Computed values

Task: estimate the DFT (PBE) result for GaAl₃PSbAs₂ (Amm2) (+2.4% equibiaxial strain in (001)).
Answer: average volume per atom 25.0 Å³/atom

Q: What does PET-OMat-S (machine-learned potential) give for Na₃Cd (Fm3̄m)?
A: The average volume per atom is 30.6 Å³/atom.

Task: estimate the DFT (PBE) result for RhPtAl₂ (P4/mmm).
Answer: average volume per atom 14.1 Å³/atom

Task: estimate the DFT (PBEsol) result for Ge₃Si (P3m1) (-1% [0001] uniaxial strain).
Answer: average volume per atom 21.8 Å³/atom

Task: estimate the r²SCAN+D3(BJ) result for In₆Ga₂Te₃Se₅ (Pm) (-2% equibiaxial strain in (001)).
Answer: average volume per atom 29.9 Å³/atom

Q: What does PBEsol+U give for FeSbI (Pmn2₁)?
A: The average volume per atom is 21.5 Å³/atom.

Q: What does PBE+rVV10L give for Pd₄SiGe₃ (I4mm) (-1.6% [100] uniaxial strain)?
A: The average volume per atom is 15.4 Å³/atom.

Q: What does RPBE give for BaPtSi3 (I4mm) (-0.5% uniaxial strain along [001])?
A: The average volume per atom is 20.4 Å³/atom.